Simulation summary

When the (11-20) facet of trigonal ordered Mg0.5Zn0.5S (P3m1) (7.8-Å-thick slab) is calculated with HSE06 hybrid DFT, the mean distance to the nearest neighbour is 2.319 Å, the distance between the film's outermost nuclei is 6.262 Å and the shortest distance between two atoms is 2.252 Å.

We ran vdW-DF2 on As substituting for Si in Ag3SiTe4 (I-42m) (1 in 5) (remark: doubtful: it includes the strain energy of another functional's geometry) and found that its substitution energy is 0.52 eV.

When orthorhombic Pd2LaSrAs2 (Imm2) is calculated with DFT (PBEsol), the density of states within about 0.4 eV of the Fermi level is 0.394 states/eV per atom, the shear modulus (Hill average) is 38.26 GPa, the Young's modulus (Hill average) is 100.2 GPa, the highest zone-centre vibration of the computed cell is 230.2 cm⁻¹, the Poisson's ratio (Hill average) is 0.309 and the longitudinal speed of sound in a polycrystal is 4.348 km/s.

We ran r2SCAN meta-GGA on Li2NiO3 (C2/m) and found that its calculated band gap is 1.45 eV.

When monoclinic Zn2Ag3F8 (C2/m) is calculated with DFT (PBEsol), the formation energy is -1.51 eV/atom.

When a neutral Ne interstitial in YZn2Al2 (I4/mmm) (25-atom cell, from the pure elements) is calculated with PET-OMat-S (machine-learned potential), the formation energy is 3.04 eV.

When the (101) facet of α-AlCuBr4 (10.0-Å-thick slab) is calculated with PET-OMAD-S (machine-learned potential), the surface energy is 0.07 J/m2.

When a sheet of InNbO3 (R-3) (1 layer) is calculated with HSE06 hybrid DFT, the calculated band gap is 3.26 eV.

When substitutional Sn on the Ti site (site 1 of 4) in tetragonal Ti8CN4 (P-4m2) (1 in every 16 substituted) is calculated with DFT (PBEsol), the density of states within about 0.4 eV of the Fermi level is 0.556 states/eV per atom.

When the (010) facet of monoclinic Al2Ga2NP3 (Cm) (3.7-Å-thick slab) is calculated with HSE06 hybrid DFT, the electron affinity is 3.18 eV.

We ran DFT (PBEsol) on the (100) surface of Ti2Pd2In (P4/mbm) (14.7 Å film) and found that its surface energy is 1.97 J/m2.

We ran r2SCAN meta-GGA on the (100) facet of orthorhombic SrBa2Ge6 (Immm) (4.7-Å-thick slab) and found that its ionization potential is 2.91 eV.